cassiterite (SnO₂), Gd_Sn | DD-RSH-CAM (remark: the carriers may be the host's own; a charge may not be stable; the host's gap may be too wide; this method missed its lab check; 4f levels left out) | E(+/0) - E_VBM 1.50 eV | E_CBM - E(+/0) 2.64 eV
stibnite Sb2S3 in Pnma, P on Sb's site, on the 4c site with 6 S neighbours at a mean 2.84 Å | HSE (remark: a lower state may be missing) | E(2+/0) - E_VBM 0.50 eV | E_CBM - E(2+/0) 1.33 eV
monoclinic HfO2 in P21/c, Sn on Hf's site next to interstitial N, in its lowest form at each charge | DD-r²SCAN (remark: not checked against measurements) | E(-/3-) - E_VBM 4.27 eV | pressure coefficient of ε(-1/-3) − E_V 18 meV/GPa | d(E_C − E_T)/dp, -1/-3 level -10 meV/GPa
beta-Si₃N₄, Si_N–Hᵢ complex, 3-fold Si-coordinated N site, mean distance 1.74 Å, total magnetic moment 1 μB for q = -1 and 0 μB for q = -2, metastable configuration for q = -2 | HISS (remark: one charge is never the lowest (negative U); the pair isn't bound at some charges; this method missed its lab check) | E(-/2-) - E_VBM 5.19 eV | E_CBM - E(-/2-) 1.44 eV
interstitial O in amorphous In2O3, at a site where it rests at charge 0 as a peroxide ion, with O bonded to In at 2.17 Å, In at 2.46 Å, In at 2.46 Å, and O bonded to In at 2.12 Å, In at 2.22 Å | r²SCAN (remark: a learned potential made the glass; not checked against measurements, and a related check on crystals missed; one site in one model; may include the glass's own relaxation; includes a lasting rearrangement of the glass) | E(0/2-) - E_VBM 0.45 eV
Si-I, B_Si–Crᵢ complex, overall spin moment 4 μB when the defect charge is +1, 5 μB when it is 0 | HISS (remark: this method missed its lab check) | E(+/0) - E_VBM 0.23 eV | E_CBM - E(+/0) 1.19 eV
HfZrO4 in Pc, interstitial O, net spin 1 μB at charge +1 and 0 μB at charge 0 | HSE (remark: one charge is never the lowest (negative U)) | E(+/0) - E_VBM 0.82 eV | E_CBM - E(+/0) 4.80 eV
diamond (C), Be_C–Sn_C complex, most stable geometry for each charge state | DD-r²SCAN | E(0/-) - E_VBM 5.13 eV | pressure coefficient of ε(0/-1) − E_V 14 meV/GPa | d(E_C − E_T)/dp, 0/-1 level -8 meV/GPa
4H-SiC, Va_C–Hᵢ complex, hexagonal C site, spin moment 1 μB in charge state +2 and 0 μB in charge state +1, metastable in charge state +1 | DD-r²SCAN (remark: one charge is never the lowest (negative U)) | E(2+/+) - E_VBM 1.01 eV | E_CBM - E(2+/+) 2.49 eV
wurtzite AlN, Ca_Al–Hᵢ complex, overall spin moment 1 μB when the defect charge is -1, 0 μB when it is -2 | HISS (remark: one charge is never the lowest (negative U); the pair isn't bound at some charges; this method missed its lab check) | E(-/2-) - E_VBM 3.21 eV | E_CBM - E(-/2-) 3.41 eV
rhombohedral Sb2Te3 in R-3m, Sn on Te's site, on the 6c site with 3 Sb neighbours at a mean 3.00 Å | HSE (remark: an unsure finite-size correction; a lower state may be missing; spin-orbit coupling matters here, and is left out; may be too deep; a charge may not be stable; this method missed its lab check) | E(0/-) - E_VBM 0.00 eV | E_CBM - E(0/-) 0.47 eV | E(-/2-) - E_VBM 0.06 eV
tetragonal SrTiO₃, Mo_Ti, overall spin moment 1 μB when the defect charge is +1, 2 μB when it is 0 | r²SCAN (remark: depends on the cell's size; may include a distortion of the host itself; this method missed its lab check) | E(+/0) - E_VBM 2.11 eV | E_CBM - E(+/0) 0.19 eV